Tl4Ag6S5 [No. 157] by r2SCAN+rVV10 → computed smallest direct gap including spin–orbit coupling (SOC) 0.84 eV
Rb3NaTl2Cl6 [C2/m] by r2SCAN+rVV10 → computed smallest direct gap including spin–orbit coupling (SOC) 3.85 eV
AgHg2PO4 [No. 55] by r2SCAN → computed smallest direct gap including spin–orbit coupling (SOC) 1.66 eV
LiIO3 [P42/n] by r2SCAN → computed smallest direct gap including spin–orbit coupling (SOC) 4.29 eV
double half-Heusler Ti2FeNiSb2 [I-42d] by r2SCAN → computed smallest direct gap including spin–orbit coupling (SOC) 1.10 eV
Rb2BiSbO4 [No. 5] by r2SCAN → computed smallest direct gap including spin–orbit coupling (SOC) 2.30 eV
Sr(OH)I [No. 12] by r2SCAN → computed smallest direct gap including spin–orbit coupling (SOC) 4.37 eV
AcBiV2O8 [No. 119] by r2SCAN → computed smallest direct gap including spin–orbit coupling (SOC) 3.32 eV
Rb2SrThSe4 [No. 10] by r2SCAN+rVV10 → computed smallest direct gap including spin–orbit coupling (SOC) 2.27 eV
KTlCdSe2 [No. 12] by r2SCAN+rVV10 → computed smallest direct gap including spin–orbit coupling (SOC) 1.73 eV
CsTl(SeO4)2 [No. 148] by r2SCAN → computed smallest direct gap including spin–orbit coupling (SOC) 2.84 eV
Ti2Fe2RhIrAl2 [No. 115] by r2SCAN → computed smallest direct gap including spin–orbit coupling (SOC) 0.38 eV
BiI2Br [No. 12] by r2SCAN+rVV10 → computed smallest direct gap including spin–orbit coupling (SOC) 1.69 eV
TlCeF5 [No. 71] by r2SCAN → computed smallest direct gap including spin–orbit coupling (SOC) 1.78 eV
RbNTeO3F4 [No. 2] by r2SCAN → computed smallest direct gap including spin–orbit coupling (SOC) 4.12 eV
Cs2Rb2BeSb2 [No. 166] by r2SCAN+rVV10 → computed smallest direct gap including spin–orbit coupling (SOC) 1.21 eV
Li3SbO3 [No. 217] by r2SCAN → computed smallest direct gap including spin–orbit coupling (SOC) 3.33 eV
KAu2SbS4 [No. 23] by r2SCAN+rVV10 → computed smallest direct gap including spin–orbit coupling (SOC) 1.12 eV
Ce2CdN2Te2 [P42/nmc] by r2SCAN → computed smallest direct gap including spin–orbit coupling (SOC) 0.42 eV
K2AuTlO [No. 11] by r2SCAN+rVV10 → computed smallest direct gap including spin–orbit coupling (SOC) 0.80 eV
KTP-type KSnO(AsO4) by r2SCAN → computed smallest direct gap including spin–orbit coupling (SOC) 3.16 eV
Rb2KHgF5 [No. 71] by r2SCAN → computed smallest direct gap including spin–orbit coupling (SOC) 3.23 eV
TlHgCdCl5 [No. 15] by r2SCAN+rVV10 → computed smallest direct gap including spin–orbit coupling (SOC) 2.92 eV
CsCu2IBrCl [No. 11] by r2SCAN+rVV10 → computed smallest direct gap including spin–orbit coupling (SOC) 2.34 eV